Calculated properties

Formula; System; Theory; Remark; C–C bond length [Å]; C–Si bond length [Å]; Vertical distance above the highest heavy atom of the adsorbate-free surface [Å]
dried amorphous SiO2, with strained, exposed Si and 1.4 free OH per nm²; C atom (bonded to 2 C and Si) of intact adsorbed SiPh(OMe)3, coverage 0.69 per nm²; r²SCAN+rVV10; "one small patch, and a learned potential made the glass; the surface is metastable, as it has a lower form; at best metastable, as a reacted form is lower"; 1.40; 1.84; 2.1